Simulation summary

ferrite (Fe), (0 0 1) facet, 9.9 Å film by r²SCAN+rVV10 → electronic DOS in a window of about ±0.2 eV centered on the Fermi energy 0.646 states/eV per atom, spin polarization near the Fermi level -60.74 %, highest spin moment of any atom 3.149 μB
VSe2 (P-3m1) by DFT-LDA → electronic DOS in a window of about ±0.2 eV centered on the Fermi energy 0.798 states/eV per atom, Fermi-surface average of v$_F$ 3.065 10⁵ m/s, highest spin moment of any atom 0.002 μB
NiSbSe (P2$_1$3, cubic), (0 0 1) facet, 12.1 Å film by WC → electronic DOS in a window of about ±0.2 eV centered on the Fermi energy 0.466 states/eV per atom
ordered Mg$_{0.5}$Zn$_{0.5}$Se (P4/mmm, tetragonal), (1 1 0) facet, 13.6 Å film by GGA-PBEsol (remark: doubtful) → electronic DOS in a window of about ±0.2 eV centered on the Fermi energy 0.103 states/eV per atom
TiNiGe$_2$ (Pmn2$_1$, orthorhombic), (1 0 0) facet, 3.9 Å film by DFT-LDA → electronic DOS in a window of about ±0.2 eV centered on the Fermi energy 0.651 states/eV per atom
FeNiB$_2$ (Pmn2$_1$, orthorhombic) by WC (remark: doubtful) → electronic DOS in a window of about ±0.2 eV centered on the Fermi energy 0.276 states/eV per atom
MgAg (R-3m), (11-20) surface, 8.9 Å film by DFT-LDA → electronic DOS in a window of about ±0.2 eV centered on the Fermi energy 0.368 states/eV per atom
AuCuSn2, (010) film, about 11 Å thick ({0001} on the underlying hexagonal axes), with In for the outermost Sn by GGA-PBEsol (remark: doubtful) → electronic DOS in a window of about ±0.2 eV centered on the Fermi energy 0.543 states/eV per atom
LuGa$_3$, (111) surface slab, about 10 Å thick, with In for the outermost Ga by GGA-PBEsol (remark: doubtful) → electronic DOS in a window of about ±0.2 eV centered on the Fermi energy 0.467 states/eV per atom
Mn$_3$Sn (P6$_3$/mmc, hexagonal), (0001) facet, 8.5 Å film by GGA-PBEsol → electronic DOS in a window of about ±0.2 eV centered on the Fermi energy 1.127 states/eV per atom, spin polarization near the Fermi level -5.09 %, highest spin moment of any atom 2.700 μB
LiNiSSe (P3m1, trigonal), (11$\bar{2}$0) facet, 6.9 Å film by GGA-PBE → electronic DOS in a window of about ±0.2 eV centered on the Fermi energy 0.520 states/eV per atom
Mo$_2$Co$_2$Ni (I4/mmm, tetragonal), (1 1 0) facet, 5.5 Å film by GGA-PBEsol → electronic DOS in a window of about ±0.2 eV centered on the Fermi energy 1.418 states/eV per atom, spin polarization near the Fermi level -48.25 %, highest spin moment of any atom 1.445 μB
Ba (Fm-3m), (111) surface, 7.1 Å film by WC → electronic DOS in a window of about ±0.2 eV centered on the Fermi energy 1.996 states/eV per atom
NiSi, (100) surface slab, about 10 Å thick by DFT-LDA → electronic DOS in a window of about ±0.2 eV centered on the Fermi energy 0.427 states/eV per atom
MgAg$_2$, (001) surface slab, about 10 Å thick ({0001} on the underlying hexagonal axes), with Hg for the outermost Ag by GGA-PBE (remark: doubtful: the cells may differ in a second way, such as a distortion that only some of them made, so their differences needn't come from the stated change) → electronic DOS in a window of about ±0.2 eV centered on the Fermi energy 0.330 states/eV per atom
TaWMo$_2$ (Fm$\bar{3}$m, cubic), (1 1 0) facet, 6.8 Å film by GGA-PBE → electronic DOS in a window of about ±0.2 eV centered on the Fermi energy 1.108 states/eV per atom
IrPd$_3$ (P2$_1$/m, monoclinic) by PW91 → electronic DOS in a window of about ±0.2 eV centered on the Fermi energy 1.546 states/eV per atom
tetragonal MoO$_2$ by AM05 → electronic DOS in a window of about ±0.2 eV centered on the Fermi energy 0.531 states/eV per atom, spin polarization near the Fermi level 33.76 %, highest spin moment of any atom 1.069 μB
NbMoS4 (Cm), sheet, 2 layers by GGA-PBE → electronic DOS in a window of about ±0.2 eV centered on the Fermi energy 0.336 states/eV per atom
Li$_2$AgSn (Fm$\bar{3}$m, cubic), (1 1 0) facet, 8.9 Å film by GGA-PBEsol (remark: doubtful) → electronic DOS in a window of about ±0.2 eV centered on the Fermi energy 0.347 states/eV per atom
TiCrN2 (P4/mmm) by GGA-PBEsol → electronic DOS in a window of about ±0.2 eV centered on the Fermi energy 0.394 states/eV per atom, Fermi-surface average of v$_F$ 4.922 10⁵ m/s, spin polarization near the Fermi level 3.06 %, highest spin moment of any atom 2.288 μB
HfVN$_2$ (P$\bar{6}$m2, hexagonal), (11$\bar{2}$0) facet, 4.4 Å film by GGA-PBE → electronic DOS in a window of about ±0.2 eV centered on the Fermi energy 0.802 states/eV per atom
RuNiAl2 (P4/mmm), (110) surface, 4.2 Å film by DFT-LDA → electronic DOS in a window of about ±0.2 eV centered on the Fermi energy 0.852 states/eV per atom
ZrTi$_2$N$_2$O (I4mm, tetragonal), (1 1 0) facet, 6.6 Å film by GGA-PBE → electronic DOS in a window of about ±0.2 eV centered on the Fermi energy 0.429 states/eV per atom